First-principles data

compound & case & functional & remark & PE vs. resting slab + distant projectile [eV] \\
\hline
Si(111), with one H on each top Si atom & one impact of a neutral 25 eV Ar atom, incident along the normal, on a line that passes 1.72 Å from H 1.5 Å above the top and 1.72 Å from Si at the top, slab at 0 K, at the moment of the greatest force on the projectile & PBEsol on r2SCAN geometries & not checked against measurements; one trajectory, not a mean & 15.26 \\
reconstructed β-Si$_{3}$N$_{4}$(0001) surface, free of adsorbates & one impact of a neutral 5 eV H atom, incident along the normal, aimed at a point 0.1 Å from the highest Si atom, on a line that passes 0.10 Å from Si 0.6 Å below the top and 1.66 Å from N at the top, slab at 0 K, at the moment of the greatest force on the projectile & RPBE on r2SCAN geometries & not checked against measurements; one trajectory, not a mean & 5.04 \\
HfO$_{2}$($\bar{1}$11) (monoclinic, fluorinated, 18.3 F/nm²) & one impact of a neutral 25 eV Kr atom, normal incidence, b(F) = 1.14 Å and b(Hf) = 1.30 Å, with F 1.0 Å above and Hf 0.5 Å below the top, T$_{s}$ = 0 K, taken at maximum projectile force & PBEsol on r2SCAN geometries & not checked against measurements; one trajectory, not a mean & 11.00 \\
F-covered W(110) (14.2 F nm⁻², added to the bare surface) & one impact of a neutral 15 eV Ar atom, incident along the normal, aimed at a point 0.1 Å from the middle of the widest gap between the top atoms, on a line that passes 1.92 Å from F 1.6 Å above the top and 1.74 Å from F 1.2 Å above the top, slab at 0 K, at the moment of the greatest force on the projectile & r²SCAN & not checked against measurements; one trajectory, not a mean & 10.20 \\
free monolayer of h-BN & one impact of a neutral 50 eV Ar atom, incident at 75° from the normal, on a line that passes 1.94 Å from N at the top and 1.56 Å from B at the top, slab at 0 K, at the moment of the greatest force on the projectile & r2SCAN+rVV10 on r2SCAN geometries & not checked against measurements; one trajectory, not a mean & 2.94 \\
clean Ru(0001) surface & one impact of a neutral 50 eV Ar atom, impacting along the normal, in-plane distances 1.49 Å and 1.54 Å from two uppermost Ru atoms, at 0 K, when the force on the projectile peaks & PBEsol on r2SCAN geometries & not checked against measurements; one trajectory, not a mean & 20.11 \\
(100) face of Si$_{0.5}$Ge$_{0.5}$ with a dimer reconstruction of 2×1 periodicity and one chemisorbed hydrogen per dimer atom & one impact of a neutral 25 eV Ar atom, normal incidence, impact parameter 0.67 Å to H (1.4 Å above the top) and 1.18 Å to Ge (at the top), slab at 0 K, at the instant of peak force on the projectile & PBEsol on r2SCAN geometries & not checked against measurements; one trajectory, not a mean & 8.73 \\
α-quartz SiO$_{2}$(0001) with 9.7 geminal silanols per nm², after adding 5.6 HF per nm² & one impact of a neutral 25 eV Ar atom, incident along the normal, aimed at a point 0.1 Å from the highest Si atom, on a line that passes 0.63 Å from O 3.1 Å above the top and 0.63 Å from H 2.6 Å above the top, slab at 0 K, at the moment of the greatest force on the projectile & r2SCAN+rVV10 on r2SCAN geometries & not checked against measurements; one trajectory, not a mean & 6.94 \\
reconstructed F-terminated a-Al$_{2}$O$_{3}$ surface & one impact of a neutral 25 eV Ar atom, 0° incidence, targeted 0.1 Å from the highest atom, which is F, passing 0.07 Å from F 1.3 Å over the top and 0.98 Å from Al level with the top, 0 K slab, when the force on the projectile peaks & r²SCAN & not checked against measurements; one trajectory, not a mean; a learned potential made the glass & 10.06 \\
bare Mo(110) & one impact of a neutral 25 eV Cl atom, incident along the normal, aimed at a point 0.1 Å from the highest Mo atom, on a line that passes 0.10 Å from Mo at the top and 1.47 Å from Mo 2.1 Å below the top, slab at 0 K, at the moment of the greatest force on the projectile & RPBE on r2SCAN geometries & not checked against measurements; one trajectory, not a mean & 19.06 \\
clean TiN(100) & one impact of a neutral 5 eV F atom, incident along the normal, aimed at a point 0.1 Å from the highest Ti atom, on a line that passes 0.10 Å from Ti 0.2 Å below the top and 0.10 Å from N 2.2 Å below the top, slab at 0 K, at the moment of the greatest force on the projectile & r2SCAN+rVV10 on r2SCAN geometries & not checked against measurements; one trajectory, not a mean & 3.77 \\
Cl-covered Cu(111) (9.1 Cl nm⁻², added to the bare surface) & one impact of a neutral 35 eV Ar atom, θ$_{i}$ = 0°, aim point 0.1 Å off the centre of the largest gap between the top atoms, impact parameters 0.09 Å to Cu (0.5 Å below the top) and 1.39 Å to Cu (2.5 Å below the top), T = 0 K, at the instant of maximum force on the projectile & RPBE on r2SCAN geometries & not checked against measurements; one trajectory, not a mean & 24.05 \\